Simulation summary

Q: What does r2SCAN on r2SCAN+rVV10 geometries give for the adsorbed product of the step O-Zr(C5H5)(NMe2)2* + H → O-Zr(C5H5)(NMe2)* + HNMe2 (earlier: ZrCp(NMe2)3 binds at O-H and loses NMe2 as HNMe2) on α-cristobalite SiO2(101) with 4.9 single silanols per nm² (coverage 0.61 per nm²) (remark: the product may have lower forms)?
A: The ΔVL on adsorption with respect to the adsorbate-free substrate is -0.24 eV.